Calculated properties

## rhombohedral Ga2NAs (space group R3m)
PBEsol results
volume per atom: 16.6 Å³/atom

## L12 AgPt3, +2.4% biaxial strain in the (001) plane, other dimensions held
HSE06 results
calculated VBM–CBM gap: 0.00 eV

## tetragonal Zn2Pt3Ta (space group P4/mmm)
PBEsol results
density of states within about 0.2 eV of the Fermi energy: 0.349 states/eV per atom
arithmetic mean of the Voigt and Reuss shear moduli: 89.01 GPa
VRH Young's modulus: 234.8 GPa
elastic stiffness constant C11: 378.4 GPa
elastic stiffness constant C12: 114.6 GPa
elastic stiffness constant C13: 174.8 GPa

## monoclinic ordered Cd0.25Hg0.75O (space group Pm), -1% biaxial strain in the (010) plane
rVV10 results
remark: without LO-TO splitting
highest optical phonon frequency at Γ: 535 cm^-1

## orthorhombic Al6P5As (space group C222), at 1 GPa
GFN1-xTB (tight binding) results
volume per atom: 21.2 Å³/atom

## rhombohedral CrRbS2 (space group R3m)
r2SCAN results
calculated VBM–CBM gap: 1.81 eV

## PtTe5 (space group P2/m), +3.38% shear strain between [010] and [100]
HSE06 results
density of states within about 0.2 eV of the Fermi energy: 0.129 states/eV per atom
energy difference ΔE with respect to the unstrained lattice: 3.820 meV atom⁻¹
τ: 1.248 GPa

## monoclinic Ba2SrBr5Cl (space group Cm)
PBEsol results
lowest optical phonon frequency at Γ (imaginary shown as negative): 50.18 cm^-1
average high-frequency dielectric constant: 3.365
static refractive index n(0) averaged over directions: 1.834